{"compound": "reaction P2* → 2 P* on Ru/Si-terminated CsCl-type RuSi(110)", "method": "rev-vdW-DF2", "P–P separation in the transition state of the bond undergoing scission [Å]": 3.54, "ν‡ (magnitude of the imaginary frequency, fixed slab) [cm⁻¹]": 124, "net QTAIM charge on the adsorbate in the transition state [e]": -0.62, "zero-point energy correction to the forward activation energy [eV]": -0.01}